KFrF2 (space group R-3m, rhombohedral), -3.6% biaxial strain in the (0001) plane, other dimensions held by r²SCAN+SOC -> elastic strain energy 13.96 meV per atom, average in-plane stress (σ_xx + σ_yy)/2 (tensile > 0) -2.865 GPa